* BaAlSiH (P3m1): GGA-PBEsol median of the energy distribution of optical transitions 2.595 eV
* Ge2Mg2S3Te (Cm): B3LYP median of the energy distribution of optical transitions 4.688 eV